Calculated properties

Zn₂FeAl₃O₈ [R3̄m]; r2SCAN+U; rms displacement at 298 K (O, c): 0.064 Å; rms displacement at 298 K (O, perpendicular to c): 0.063 Å
Sr₂SnO(PO₄)₂ [C2/c]; r²SCAN; rms displacement at 298 K (P, a): 0.070 Å; rms displacement at 298 K (P, b): 0.066 Å; rms displacement at 298 K (P, c): 0.072 Å; rms displacement at 298 K (O, a): 0.098 Å; rms displacement at 298 K (O, b): 0.090 Å; rms displacement at 298 K (O, c): 0.098 Å
γ-Y2Si2O7 [P21/c]; r²SCAN; rms displacement at 298 K (O, a): 0.091 Å; rms displacement at 298 K (O, b): 0.089 Å; rms displacement at 298 K (O, c): 0.093 Å
MgZrN₂ [Pnma]; r²SCAN; rms displacement at 298 K (Mg, a): 0.076 Å; rms displacement at 298 K (Mg, b): 0.068 Å; rms displacement at 298 K (Mg, c): 0.075 Å; rms displacement at 298 K (Zr, a): 0.059 Å; rms displacement at 298 K (Zr, b): 0.057 Å; rms displacement at 298 K (Zr, c): 0.061 Å
BaMo2O2(P2O7)2 [P21/c]; r2SCAN+U; rms displacement at 298 K (P, a): 0.073 Å; rms displacement at 298 K (P, b): 0.075 Å; rms displacement at 298 K (P, c): 0.079 Å; rms displacement at 298 K (O, a): 0.114 Å; rms displacement at 298 K (O, b): 0.112 Å; rms displacement at 298 K (O, c): 0.112 Å
CaLaBiFeO₆ [Pc]; r2SCAN+U; rms displacement at 298 K (Bi, a): 0.068 Å; rms displacement at 298 K (Bi, b): 0.066 Å; rms displacement at 298 K (Bi, c): 0.069 Å; rms displacement at 298 K (Fe, a): 0.068 Å; rms displacement at 298 K (Fe, b): 0.068 Å; rms displacement at 298 K (Fe, c): 0.067 Å
perovskite CaRuO₃; r²SCAN; rms displacement at 298 K (Ca, a): 0.076 Å; rms displacement at 298 K (Ca, b): 0.083 Å; rms displacement at 298 K (Ca, c): 0.081 Å; rms displacement at 298 K (Ru, a): 0.051 Å; rms displacement at 298 K (Ru, b): 0.051 Å; rms displacement at 298 K (Ru, c): 0.053 Å
Ba₂ZnSi₂O₇ [C2/c]; r²SCAN; rms displacement at 298 K (Ba, a): 0.089 Å; rms displacement at 298 K (Ba, b): 0.085 Å; rms displacement at 298 K (Ba, c): 0.087 Å; rms displacement at 298 K (Zn, a): 0.082 Å; rms displacement at 298 K (Zn, b): 0.093 Å; rms displacement at 298 K (Zn, c): 0.077 Å
stannite Cu2ZnGeSe4 [I-42m]; r²SCAN; rms displacement at 298 K (Se, c): 0.097 Å; rms displacement at 298 K (Se, perpendicular to c): 0.097 Å
RbBi(SCN)4 [P21212]; r²SCAN; rms displacement at 298 K (C, a): 0.156 Å; rms displacement at 298 K (C, b): 0.147 Å; rms displacement at 298 K (C, c): 0.155 Å; rms displacement at 298 K (N, a): 0.165 Å; rms displacement at 298 K (N, b): 0.160 Å; rms displacement at 298 K (N, c): 0.179 Å
CrSbSe₃ [Pnma]; r2SCAN+rVV10; rms displacement at 298 K (Se, a): 0.109 Å; rms displacement at 298 K (Se, b): 0.089 Å; rms displacement at 298 K (Se, c): 0.099 Å
BiTeSe [C2/m]; r2SCAN+rVV10; rms displacement at 298 K (Se, a): 0.132 Å; rms displacement at 298 K (Se, b): 0.120 Å; rms displacement at 298 K (Se, c): 0.131 Å
BaUO₄ [Pbcm]; r²SCAN; rms displacement at 298 K (O, a): 0.101 Å; rms displacement at 298 K (O, b): 0.108 Å; rms displacement at 298 K (O, c): 0.105 Å
ScCr₆Ge₆ [Amm2]; r²SCAN; rms displacement at 298 K (Sc, a): 0.081 Å; rms displacement at 298 K (Sc, b): 0.098 Å; rms displacement at 298 K (Sc, c): 0.079 Å; rms displacement at 298 K (Cr, a): 0.067 Å; rms displacement at 298 K (Cr, b): 0.070 Å; rms displacement at 298 K (Cr, c): 0.072 Å
EuDy₂S₄ [Pnma]; r²SCAN; rms displacement at 298 K (Eu, a): 0.113 Å; rms displacement at 298 K (Eu, b): 0.089 Å; rms displacement at 298 K (Eu, c): 0.099 Å; rms displacement at 298 K (Dy, a): 0.093 Å; rms displacement at 298 K (Dy, b): 0.081 Å; rms displacement at 298 K (Dy, c): 0.085 Å
FePt₃O₈ [P6₃mc]; r²SCAN; rms displacement at 298 K (Fe, c): 0.072 Å; rms displacement at 298 K (Fe, perpendicular to c): 0.070 Å; rms displacement at 298 K (Pt, c): 0.068 Å; rms displacement at 298 K (Pt, perpendicular to c): 0.051 Å; rms displacement at 298 K (O, c): 0.082 Å; rms displacement at 298 K (O, perpendicular to c): 0.071 Å
Ba3SrO4 [Cmmm]; r²SCAN; rms displacement at 298 K (O, a): 0.112 Å; rms displacement at 298 K (O, b): 0.116 Å; rms displacement at 298 K (O, c): 0.112 Å
FeAsP [Pmn2₁]; r²SCAN; rms displacement at 298 K (Fe, a): 0.050 Å; rms displacement at 298 K (Fe, b): 0.051 Å; rms displacement at 298 K (Fe, c): 0.051 Å; rms displacement at 298 K (As, a): 0.060 Å; rms displacement at 298 K (As, b): 0.056 Å; rms displacement at 298 K (As, c): 0.054 Å
C₆H₁₀CdCl₄N₂ [P2₁/c]; r2SCAN+rVV10; rms displacement at 298 K (Cd, a): 0.138 Å; rms displacement at 298 K (Cd, b): 0.137 Å; rms displacement at 298 K (Cd, c): 0.135 Å; rms displacement at 298 K (C, a): 0.143 Å; rms displacement at 298 K (C, b): 0.171 Å; rms displacement at 298 K (C, c): 0.167 Å
Sr₃AgF₇ [Cmcm]; r²SCAN; rms displacement at 298 K (Ag, a): 0.168 Å; rms displacement at 298 K (Ag, b): 0.146 Å; rms displacement at 298 K (Ag, c): 0.212 Å; rms displacement at 298 K (Sr, a): 0.096 Å; rms displacement at 298 K (Sr, b): 0.112 Å; rms displacement at 298 K (Sr, c): 0.092 Å
Y₂SnSe₄ [C2/m]; r2SCAN+rVV10; rms displacement at 298 K (Y, a): 0.128 Å; rms displacement at 298 K (Y, b): 0.095 Å; rms displacement at 298 K (Y, c): 0.093 Å; rms displacement at 298 K (Sn, a): 0.148 Å; rms displacement at 298 K (Sn, b): 0.137 Å; rms displacement at 298 K (Sn, c): 0.143 Å
PdBi2 [I4/mmm]; r2SCAN+rVV10; rms displacement at 298 K (Pd, c): 0.119 Å; rms displacement at 298 K (Pd, perpendicular to c): 0.161 Å; rms displacement at 298 K (Bi, c): 0.126 Å; rms displacement at 298 K (Bi, perpendicular to c): 0.124 Å
Y₂CuGe₄O₁₂ [P1̄]; r²SCAN; rms displacement at 298 K (Ge, a): 0.081 Å; rms displacement at 298 K (Ge, b): 0.079 Å; rms displacement at 298 K (Ge, c): 0.085 Å; rms displacement at 298 K (O, a): 0.109 Å; rms displacement at 298 K (O, b): 0.109 Å; rms displacement at 298 K (O, c): 0.106 Å
Ti₂InN [P6₃/mmc]; r²SCAN; rms displacement at 298 K (Ti, c): 0.059 Å; rms displacement at 298 K (Ti, perpendicular to c): 0.061 Å; rms displacement at 298 K (In, c): 0.067 Å; rms displacement at 298 K (In, perpendicular to c): 0.077 Å; rms displacement at 298 K (N, c): 0.069 Å; rms displacement at 298 K (N, perpendicular to c): 0.062 Å
MnGaAlSe4 [I-4]; r2SCAN+rVV10; rms displacement at 298 K (Se, c): 0.107 Å; rms displacement at 298 K (Se, perpendicular to c): 0.106 Å
YPS [Pnma]; r²SCAN; rms displacement at 298 K (S, a): 0.074 Å; rms displacement at 298 K (S, b): 0.072 Å; rms displacement at 298 K (S, c): 0.080 Å
CuScTe2 [C2/m]; r2SCAN+rVV10; rms displacement at 298 K (Cu, a): 0.132 Å; rms displacement at 298 K (Cu, b): 0.123 Å; rms displacement at 298 K (Cu, c): 0.121 Å; rms displacement at 298 K (Sc, a): 0.106 Å; rms displacement at 298 K (Sc, b): 0.100 Å; rms displacement at 298 K (Sc, c): 0.106 Å
ordered Hf₀.₅Ti₀.₅O₂ [P1̄]; r²SCAN; rms displacement at 298 K (Hf, a): 0.059 Å; rms displacement at 298 K (Hf, b): 0.058 Å; rms displacement at 298 K (Hf, c): 0.061 Å; rms displacement at 298 K (Ti, a): 0.061 Å; rms displacement at 298 K (Ti, b): 0.062 Å; rms displacement at 298 K (Ti, c): 0.064 Å
MnPt3O6 [Cmmm]; r2SCAN+U; rms displacement at 298 K (O, a): 0.066 Å; rms displacement at 298 K (O, b): 0.066 Å; rms displacement at 298 K (O, c): 0.070 Å
Ni8GeSi7 [P-1]; r²SCAN; rms displacement at 298 K (Ni, a): 0.064 Å; rms displacement at 298 K (Ni, b): 0.064 Å; rms displacement at 298 K (Ni, c): 0.070 Å; rms displacement at 298 K (Ge, a): 0.071 Å; rms displacement at 298 K (Ge, b): 0.065 Å; rms displacement at 298 K (Ge, c): 0.067 Å
ZrTeSe₄ [P2/m]; r2SCAN+rVV10; rms displacement at 298 K (Se, a): 0.109 Å; rms displacement at 298 K (Se, b): 0.095 Å; rms displacement at 298 K (Se, c): 0.110 Å
Ti₂O(PO₄)₂ [C2/m]; r²SCAN; rms displacement at 298 K (Ti, a): 0.065 Å; rms displacement at 298 K (Ti, b): 0.062 Å; rms displacement at 298 K (Ti, c): 0.068 Å; rms displacement at 298 K (P, a): 0.063 Å; rms displacement at 298 K (P, b): 0.058 Å; rms displacement at 298 K (P, c): 0.062 Å